Computed values

r2SCAN+rVV10 gives Pnma LaBO3(100) on P3221 SiO2(10-10) a shortest nearest-neighbor distance across the interface of 1.63 Å.
r2SCAN+rVV10 gives hexagonal NbSi2(0001) on monoclinic As2S3(010) a shortest nearest-neighbor distance across the interface of 2.30 Å and an interface dipole potential step ΔV of -0.912 eV.
r2SCAN+rVV10 gives cubic Cu(100) on hexagonal CuAlO2(10-10) a shortest nearest-neighbor distance across the interface of 2.09 Å and an interface dipole potential step ΔV of 0.685 eV.
r2SCAN+rVV10 gives Pm-3m RuAl(100) on Fm-3m NiO(100) a shortest nearest-neighbor distance across the interface of 1.86 Å and an interface dipole potential step ΔV of 0.107 eV.
r2SCAN+rVV10 predicts that rhombohedral Ni3S2(10-11) on orthorhombic PdP2O6(010), fit 2 has a shortest nearest-neighbor distance across the interface of 1.95 Å.
r2SCAN+rVV10 gives tetragonal NbTe4(100) on monoclinic HfO2(11-1) a shortest nearest-neighbor distance across the interface of 3.11 Å and an interface dipole potential step ΔV of -0.568 eV.
r2SCAN+rVV10 predicts that orthorhombic NiGe(101) on cubic Ge(111) has a shortest nearest-neighbor distance across the interface of 2.35 Å and an interface dipole potential step ΔV of -0.214 eV.
r2SCAN+rVV10 gives cubic CaO(100) on trigonal SiO2(10-11), fit 2 a shortest nearest-neighbor distance across the interface of 1.65 Å.
r2SCAN+rVV10 gives hexagonal C(0001) on rhombohedral BaNiF6(11-20) a shortest nearest-neighbor distance across the interface of 2.68 Å and an interface dipole potential step ΔV of -3.08 eV.
r2SCAN+rVV10 predicts that cubic AuZn(110) on monoclinic Al2O3(100) has a shortest nearest-neighbor distance across the interface of 2.34 Å and an interface dipole potential step ΔV of 0.627 eV.
r2SCAN+rVV10 gives cubic ScNi2(100) on trigonal La2O2S(0001) a shortest nearest-neighbor distance across the interface of 1.95 Å and an interface dipole potential step ΔV of 1.88 eV.
r2SCAN+rVV10 predicts that cubic GaSb(110) on cubic Cu2O(110) has a shortest nearest-neighbor distance across the interface of 1.98 Å.